Simulation summary

According to MS-B86bl, Al2DySi2 (#164) (remark: not the ground state) has a net magnetic moment μ of 0.9 Bohr magnetons per atom.

According to r2SCAN+D3(BJ), GeSSe5Sn2 (#8) has a G_H of 20.61 GPa, a VRH Young's modulus of 51.57 GPa, an energy of mixing ΔE_mix (reference states: Sn3SSe5 and Ge3SSe5, both in space group P31m) of 12.72 meV/atom and a ν_VRH of 0.251.

According to r2SCAN+rVV10, Ni8Ge (I4/mmm) has an average DOS within approximately ±0.4 eV of the Fermi level of 1.035 states/eV per atom, a DOS spin polarization near E_F of -58.99 % and a largest atomic spin magnetic moment of 0.589 Bohr magnetons.

According to r²SCAN, silver aluminum selenide (#115) has a G_H of 18.11 GPa, a VRH Young's modulus of 49.40 GPa, a c11 of 98.03 GPa, a c12 of 29.65 GPa, a c13 of 51.03 GPa and a c33 of 85.53 GPa.

At the rVV10 level, the (110) surface of UAu2Al2 (Cmme) (4.3 Å film) (remark: not the ground state) shows an average DOS within approximately ±0.2 eV of the Fermi level of 1.198 states/eV per atom and a DOS spin polarization near E_F of 33.48 %.

According to HSE, a film with its surfaces parallel to the (001) planes of AlPd2 (about 15 Å thick) has a WF of 4.8 eV.

At the r2SCAN+D3(BJ) level, Sb_Mo (next to 3 S and 3 Se) in Mo3NbS4Se4 (#187) (16.7% Sb) shows an average DOS within approximately ±0.4 eV of the Fermi level of 0.251 states/eV per atom.

According to HSE, neutral Vac_Hf (next to 6 N) in BHf4N3 (#221) (32-atom cell, from the pure elements) (remark: doubtful: it includes the strain energy of another functional's geometry) has a formation enthalpy of 2.5 eV.

According to r²SCAN, the (110) facet of AgAu5Zn4 (#123) (6.4 Å film) has a WF of 4.7 eV.

According to HISS, B20Na3 (#65) has an average DOS within approximately ±0.4 eV of the Fermi level of 0.066 states/eV per atom.

According to r2SCAN+rVV10, a neutral Sb-on-Ni antisite (site 1 of 2) in Ni6InSb (P-6m2) (24-atom cell, from the pure elements) has a formation enthalpy of 1.8 eV.

At the GGA-PBEsol level, the (11-20) surface of Zr4InGeN2 (P-6m2) (8.1 Å film) shows a calculated band gap of 0.0 eV.

At the Buckingham (force field) level, the (101) facet of anatase (titanium dioxide) (3.5 Å film) shows a specific surface energy of 1.4 J/m². Experiment gives TiO2 (anatase, I41/amd) a mean surface energy of 0.74 J/m² (anhydrous surface).

According to GGA-PBEsol, the (010) facet of AuBiO2 (#11) (10.9 Å film) has an ionization potential (IP) of 5.0 eV.

At the r²SCAN level, Al4Ru5W (#123) shows an average DOS within approximately ±0.4 eV of the Fermi level of 0.641 states/eV per atom.

According to HSE, hafnium oxide (#125) has a crystal density of 10.64 g/cm3, an avg. NN distance r_NN of 2.069 Å, an a-axis length of 5.096 Å, a unit cell dimension c of 5.058 Å and an average distance from Hf to its 4 nearest neighbors of 2.120 Å. Measurements on HfO2 (phase not stated) find a density of 10.108 g/cm³ (X-ray diffraction).

At the HSE level, Sc3Zn9Al2 (C2/m) shows an average DOS within approximately ±0.4 eV of the Fermi level of 0.334 states/eV per atom.

At the MS-PBEl level, LaAu2 (Imma) (remark: doubtful: it includes the strain energy of another functional's geometry) shows a formation energy per atom of -0.9 eV atom⁻¹.

According to GGA-PBEsol, GeMnNi4 (#12) has an average DOS within approximately ±0.2 eV of the Fermi level of 0.851 states/eV per atom, a DOS spin polarization near E_F of 12.95 %, a G_H of 74.78 GPa, a VRH Young's modulus of 199.5 GPa, a largest atomic spin magnetic moment of 2.759 Bohr magnetons and a ν_VRH of 0.334.

At the HSE level, Ga_In in InSn (#187) (1 in 18) (remark: doubtful) shows an average DOS within approximately ±0.4 eV of the Fermi level of 0.437 states/eV per atom.

According to LDA, Ag5Pt7 (#12) has an average DOS within approximately ±0.4 eV of the Fermi level of 0.661 states/eV per atom.

At the PET-OMAD-S (machine-learned potential) level, Mo substituting for V in TiV2Co9 (P4/mmm) (1 in 8) shows a substitutional energy of 0.6 eV.

At the LDA level, BiPTe (Pnma) shows an average DOS within approximately ±0.4 eV of the Fermi level of 0.251 states/eV per atom.

According to BEEF-vdW, the (100) facet of MnSbTi (#62) (13.4 Å film) (remark: doubtful) has a net magnetic moment μ of 0.6 Bohr magnetons per atom.